Simulation summary

Compound	Space group	Functional	Remark	Electron effective mass [m_e]
tetragonal TiAg$_4$S$_4$	I$\bar{4}$2m	GGA-PBEsol	-	0.92
orthorhombic HfCa$_5$BaO$_8$	Immm	GGA-PBEsol	-	0.68
BiAlS3	P21/m	r²SCAN-L	doubtful	0.73
monoclinic Cd$_2$SnNa$_2$Te$_4$	C2/m	HSE	-	0.24
tetragonal Tl$_4$LiF$_5$	I4/m	r²SCAN+rVV10	-	0.35
Cd4SSeTe2	P-42m	GGA-PBEsol	-	0.05
hexagonal MoZnN$_2$	P6$_3$/mmc	LDA	doubtful: the gap is so narrow that the bands may be inverted	0.50
rhombohedral Cu$_3$Rb$_2$KP$_2$	R$\bar{3}$m	HSE	-	0.48
RbAsS2	Cc, monoclinic	LDA	-	1.50
orthorhombic Li$_4$RbCsF$_6$	Cmmm	PBEsol+D3(BJ)	-	0.55
hexagonal NaCsS	P$\bar{6}$m2	AM05	-	0.30
tetragonal AlZn$_2$KS$_4$	I$\bar{4}$2m	TM	-	0.22